Computed values

r²SCAN ΔSCF run on non-crystalline Ga-Zn oxide of metal composition Ga:Zn = 1:2, Ga atom (neighbours O at 1.80, 1.84, 1.88 and 1.90 Å; nearest metal Zn at 3.11 Å), pristine, quenched model 5 (remark: not checked against measurements; a learned potential made the glass) finished: core-electron binding energy shift ΔCEBE of Ga 2p from the Ga mean in the defect-free film = -0.21 eV
r²SCAN ΔSCF run on non-crystalline Ga-Zn oxide of metal composition Ga:Zn = 1:5, Ga atom (with a share of the trapped electrons; neighbours O at 1.86, 1.90 and 1.92 Å; nearest metal Ga at 2.55 Å; 1.46 Å from the defect) at an O vacancy (charge 0; the missing O was bonded to 2 Ga and 1 Zn; nearest metals Ga at 1.5 Å, Ga at 1.5 Å, Zn at 2.1 Å, Zn at 3.0 Å and Zn at 3.4 Å) (remark: not checked against measurements; a learned potential made the glass) finished: core-electron binding energy shift ΔCEBE of Ga 2p from the Ga mean in the defect-free film = -0.12 eV
PBEsol ΔSCF on r²SCAN geometries run on beta-Ga2O3 (C2/m), C on O's site next to Ti on Ga's site, charge -1, on the O site with 4 Ga at 1.87 to 2.07 Å and the Ga site with 6 O at 1.94 to 2.07 Å, atom: Ga with 5 O at 1.94 to 2.35 Å and 1 C at 1.95 Å, 2.0 Å from the defect (remark: such values missed their lab check, which had only other elements) finished: Ga 2p XPS chemical shift vs. the equivalent site in the defect-free crystal = -0.91 eV, Ga 2p XPS chemical shift vs. the mean of all gallium sites in the defect-free crystal = -0.97 eV
r²SCAN ΔSCF run on non-crystalline In-Ga oxide of metal composition In:Ga = 1:5, Ga atom (neighbours O at 1.86, 1.89, 1.92 and 2.04 Å; H at 1.82 Å; nearest metal Ga at 3.05 Å; 1.82 Å from the defect) at an O vacancy holding one H (charge -1; as H on metal; the missing O was bonded to 3 Ga; nearest metals Ga at 1.9 Å, Ga at 2.1 Å, Ga at 2.2 Å, Ga at 3.2 Å and Ga at 3.3 Å) (remark: not checked against measurements; a learned potential made the glass; metals trap two of the electrons, and in HSE06 such forms are almost never as stable as charge +1; without the cell's charged background, about 0.2 eV higher per unit of positive charge) finished: core-electron binding energy shift ΔCEBE of Ga 2p from the Ga mean in the defect-free film = -0.36 eV